[PET-OMAD-S (machine-learned potential)] monoclinic CdZnHg2Se3Te (Cm, no. 8): Hill shear modulus = 15.96 GPa, modulus of elasticity (Hill average) = 43.17 GPa, maximum zone-centre vibrational frequency of the computational cell = 191.5 cm-1, enthalpy of mixing ΔH_mix from the Cm end members CdZn3Se3Te and CdHg3Se3Te = 7.717 meV per atom, Poisson's ratio ν_H in the Hill approximation = 0.353, polycrystalline P-wave velocity = 3.188 km/s
[PET-OMAD-S (machine-learned potential)] tetragonal LaYV2O8 (I-4, no. 82): Hill shear modulus = 47.50 GPa, modulus of elasticity (Hill average) = 127.0 GPa, maximum zone-centre vibrational frequency of the computational cell = 812.1 cm-1, enthalpy of mixing ΔH_mix from the I41/a end members YVO4 and LaVO4 = 18.12 meV per atom, Poisson's ratio ν_H in the Hill approximation = 0.337, polycrystalline P-wave velocity = 6.178 km/s
[SOGGA] monoclinic In2BiSbSe4 (P2/m, no. 10): Hill shear modulus = 18.68 GPa, modulus of elasticity (Hill average) = 49.06 GPa, Poisson's ratio ν_H in the Hill approximation = 0.313, polycrystalline P-wave velocity = 3.144 km/s, aggregate shear-wave velocity V_S = 1.640 km/s, Debye temperature Θ_D from the average sound velocity = 184.0 K
[SevenNet-l3i5 (machine-learned potential)] YInOSe2 (P4/nmm): Hill shear modulus = 21.58 GPa, modulus of elasticity (Hill average) = 58.44 GPa, Poisson's ratio ν_H in the Hill approximation = 0.354, polycrystalline P-wave velocity = 4.066 km/s, aggregate shear-wave velocity V_S = 1.933 km/s, Debye temperature Θ_D from the average sound velocity = 232.0 K
[MACE-MPA-0 (machine-learned potential)] CaZnO2 (P4/mmm): Hill shear modulus = 54.80 GPa, modulus of elasticity (Hill average) = 141.9 GPa, C11 = 249.1 GPa, C12 = 175.7 GPa, C13 = 14.86 GPa, C33 = 190.9 GPa
[MACE-MPA-0 (machine-learned potential)] Ta2V3Cr (R-3m): Hill shear modulus = 111.5 GPa, modulus of elasticity (Hill average) = 290.5 GPa, C11 = 383.7 GPa, C12 = 155.4 GPa, C13 = 183.9 GPa, C33 = 391.2 GPa
[MACE-MPA-0 (machine-learned potential)] Na2SrPbCl6 (R3): Hill shear modulus = 8.64 GPa, modulus of elasticity (Hill average) = 22.65 GPa, C11 = 30.98 GPa, C12 = 15.28 GPa, C13 = 14.49 GPa, C33 = 29.57 GPa
[DFT (PBEsol)] Pb3CdSnS5 (R3m): Hill shear modulus = 27.67 GPa, modulus of elasticity (Hill average) = 72.62 GPa, C11 = 97.00 GPa, C12 = 46.53 GPa, C13 = 50.28 GPa
[EAM (force field)] tetragonal Ta3Au2 (I4/mmm, no. 139) (remark: doubtful: it relaxed to a cell whose proportions differ from the given one's by over 8%): Hill shear modulus = 43.40 GPa, modulus of elasticity (Hill average) = 119.3 GPa, C11 = 193.6 GPa, C12 = 138.3 GPa, C13 = 144.8 GPa, C33 = 185.1 GPa
[PET-MAD-S 1.6 (machine-learned potential)] trigonal CGe9Si2 (P3m1, no. 156): Hill shear modulus = 48.74 GPa, modulus of elasticity (Hill average) = 121.0 GPa, C11 = 144.8 GPa, C12 = 49.29 GPa, C13 = 32.75 GPa, C33 = 184.9 GPa
[MACE-MPA-0 (machine-learned potential)] monoclinic Sc3Se2S2 (C2/m, no. 12): Hill shear modulus = 42.27 GPa, modulus of elasticity (Hill average) = 101.6 GPa, Poisson's ratio ν_H in the Hill approximation = 0.201, polycrystalline P-wave velocity = 5.336 km/s, aggregate shear-wave velocity V_S = 3.264 km/s, Debye temperature Θ_D from the average sound velocity = 386.8 K
[rVV10] trigonal ZrPtS2Te2 (P3m1, no. 156): Hill shear modulus = 15.31 GPa, modulus of elasticity (Hill average) = 39.88 GPa, C11 = 88.50 GPa, C12 = 31.52 GPa, C13 = 15.77 GPa, C33 = 35.88 GPa